Computed values

| Formula | Symmetry | System | Functional | Lattice thermal conductivity κL of an individual 100 nm crystallite along the a axis [W/m-K] | Lattice thermal conductivity along the b axis within a single 100 nm grain [W/m-K] | Grain-interior phonon thermal conductivity parallel to c at 100 nm grain size [W/m-K] |
|---|---|---|---|---|---|---|
| Mg2VN3 | No. 36 | at a temperature of 300 K | r2SCAN meta-GGA | 16 | 18 | 23 |
| olivine-type NaGdGeO4 | - | at a temperature of 600 K | r2SCAN meta-GGA | 1.5 | 2.1 | 1.6 |
| Fe2TiO5 | C2/c | at 300 K | r²SCAN+U | 3.4 | 3.9 | 4.2 |
| Li4NCl | No. 166 | at a temperature of 300 K | r2SCAN meta-GGA | 3.2 | 3.2 | 2.1 |